DFT-PBEsol gives TaTiC2 [P-3m1, trigonal] an electronic density of states near the Fermi level (within about 0.4 eV) of 0.267 states/eV per atom.
DFT-r2SCAN gives Ga4B2As5Sb [P3m1, trigonal] (remark: without LO-TO splitting) a top zone-centre optical mode of 598 cm^-1.
PET-OMAD-S (machine-learned potential) predicts that ordered Mg0.25Cd0.75 [Pm-3m, cubic] has a wavenumber of the lowest-lying optical phonon at the Brillouin zone centre (negative if imaginary) of 72.18 cm^-1.
DFT-HSE06 predicts that Cu2MgSiTe3Se [Cm, monoclinic] has a volume per atom of 26.5 Å³ per atom.
DFT-PBEsol gives ZnCd2CaS4 [R3m, rhombohedral] (on the lattice of CaCd2ZnSe4) (remark: without LO-TO splitting) a top zone-centre optical mode of 287 cm^-1.
mBEEF predicts that SrPt3In2 [P6/mmm] (on the lattice of SrPt3Al2) has a theoretical Eg of 0.00 eV.
DFT (LDA) gives Zn2CaPI3 [Pm, monoclinic] (remark: doubtful) a CBM effective mass of 0.43 m0.
HSE12s predicts that Ni3Nb2Ti [P4/mmm, tetragonal] (remark: doubtful: it relaxed to a cell whose proportions differ from the given one's by over 8%) has a volume per atom of 13.7 Å³ per atom.
Stillinger-Weber (force field) predicts that ordered Cd0.5Hg0.5Se0.5Te0.5 [P3m1, trigonal] has a B0 of 47 GPa.
G0W0+BSE predicts that magnesium cyanamide [R-3m, rhombohedral] (-2% biaxial strain in the (0001) plane) has a binding energy Eb of the lowest-energy direct exciton of 1.726 eV and a refractive index at 589 nm including excitonic effects of 1.835.
DFT (LDA) predicts that ordered Sn0.5Ge0.5 [P63mc, hexagonal] has an electronic density of states near the Fermi level (within about 0.2 eV) of 0.046 states/eV per atom.
DFT-HSE06 gives Ga2InTe2 [R3m, rhombohedral] an electronic density of states near the Fermi level (within about 0.2 eV) of 0.272 states/eV per atom.
DFT-PBEsol gives Pd10TaHf [C2/m, monoclinic] a wavenumber of the lowest-lying optical phonon at the Brillouin zone centre (negative if imaginary) of 77.45 cm^-1.
N12 predicts that RuYKH6 [F-43m, cubic] has a B0 of 64 GPa.
PET-OMat-S (machine-learned potential) predicts that ordered Cd0.25Hg0.75Te [Amm2, orthorhombic] has a wavenumber of the lowest-lying optical phonon at the Brillouin zone centre (negative if imaginary) of 22.17 cm^-1.
DD-r2SCANH predicts that rubidium tetrachlorozincate [I4/mmm, tetragonal] has a theoretical Eg of 6.88 eV.
SOGGA gives TaScCa2O6 [P4/mmm, tetragonal] an enthalpy of formation of -3.08 eV/atom.
DFT-HSE06 predicts that HfTeH2 [R-3m, rhombohedral] has a theoretical Eg of 0.52 eV.
r2SCAN+SOC predicts that Mg2CdSc6Zn3 [Cmmm] has an electronic density of states near the Fermi level (within about 0.4 eV) of 0.805 states/eV per atom.
HISS predicts that RuNiPd8V2 [C2/m, monoclinic] (+2.4% uniaxial strain along [010]) has a theoretical Eg of 0.00 eV.
HSE03 predicts that MgCd2ZnSe4 [R3m] has a theoretical Eg of 1.66 eV.
r2SCAN+D4 predicts that AsP [P-3m1, trigonal] has an electronic density of states near the Fermi level (within about 0.4 eV) of 0.091 states/eV per atom.
DFT-PBEsol gives ordered Sn0.5Si0.25Ge0.25 [Imm2, orthorhombic] an enthalpy of formation of 0.09 eV/atom.
DFT (LDA) predicts that GeSb2Se4 [R-3m, rhombohedral] (-2.25% uniaxial strain along [0001], other dimensions held) has a strain energy Es of 2.816 meV atom⁻¹ and a uniaxial stress (+ tensile, − compressive) of -1.745 GPa.